{"compound": "ordered BeSe₀.₅S₀.₅", "space_group": "P4̄m2", "method": "DFT-PBE", "static εr": 7.6}
{"compound": "InGaS2", "space_group": "P-3m1", "system": "sheet, 2 layers", "method": "r2SCAN+rVV10", "electron affinity χ [eV]": 4.49}
{"compound": "MoGeSi", "space_group": "Cmmm", "method": "MACE-MPA-0 (machine-learned potential)", "bulk modulus [GPa]": 185}
{"compound": "Co₃NiCu₂", "space_group": "C2/m", "method": "SevenNet-0 (machine-learned potential)", "remark": "without LO-TO splitting", "maximum zone-center phonon frequency (no LO-TO splitting) [cm⁻¹]": 248}
{"compound": "BeZnO₂(112̄0)", "space_group": "P3m1", "system": "5.9 Å thick layer", "method": "PW91", "electron affinity χ [eV]": 3.48}
{"compound": "chalcostibite CuSbS₂(100)", "system": "9.0 Å thick layer", "method": "DFT-HSE06", "electron affinity χ [eV]": 4.58, "experiment": "CuSbS2 (Pnma): electron affinity 3.43 eV (XPS)"}
{"compound": "RuNiGe₂", "space_group": "P2₁", "method": "MACE-MPA-0 (machine-learned potential)", "remark": "without LO-TO splitting", "maximum zone-center phonon frequency (no LO-TO splitting) [cm⁻¹]": 250}
{"compound": "Ta2WMoP4", "space_group": "Amm2", "system": "Te substituting for P (next to 1 Mo, 4 Ta and 1 W), 1 in 12", "method": "DFT-PBEsol", "mean density of states in a window of roughly ±0.4 eV centred on EF [states/eV per atom]": 0.347}
{"compound": "pyrite PdSe₂(100)", "system": "6.2 Å thick layer", "method": "DFT-PBEsol", "mean nearest-neighbour distance [Å]": 2.463, "film thickness measured between the outermost atomic centers [Å]": 4.627, "minimum interatomic distance [Å]": 2.436}
{"compound": "WMoSe4", "space_group": "C2/m", "method": "PBE+D3(BJ)", "V/N [Å^3/atom]": 19.8}
{"compound": "Lu₂AgTl", "space_group": "Fm3̄m", "system": "gold-for-silver substitution, 12.5% Au doping", "method": "DFT-PBEsol", "a [Å]": 7.179, "⟨d⟩ from the doped site to its 8 NNs [Å]": 3.068, "relative change in mean atomic volume [%]": -0.223}
{"compound": "4H-Ge", "space_group": "P6₃/mmc", "system": "neutral single vacancy (site 1 of 2), supercell of 32 atoms", "method": "DFT-PBE", "remark": "doubtful", "total magnetization of the cell [μ_B]": 0.333, "highest spin magnetic moment among all atomic sites [μ_B]": 0.032}
{"compound": "BP", "space_group": "P6₃/mmc", "system": "nanosheet, number of layers: 2", "method": "DFT (LDA)", "VBM depth below vacuum [eV]": 5.35}
{"compound": "SrAl₂Si₂", "space_group": "P3̄m1", "system": "lead-for-aluminum substitution, 1/12 substitution", "method": "DFT-PBE", "mean density of states in a window of roughly ±0.4 eV centred on EF [states/eV per atom]": 0.163}
{"compound": "CdZn2Te3", "space_group": "P3m1", "system": "(11-20) surface, 8.7 Å film", "method": "PBE+D3", "remark": "doubtful: it includes the strain energy of another functional's geometry", "surface energy per unit area [J m-2]": 0.36}
{"compound": "Al2Ga2AsPSb2", "space_group": "Pm", "system": "neutral Al vacancy (next to 1 As and 3 Sb), 32-atom cell", "method": "rSCAN", "remark": "doubtful", "total magnetization of the cell [μ_B]": 0.333, "highest spin magnetic moment among all atomic sites [μ_B]": 0.036}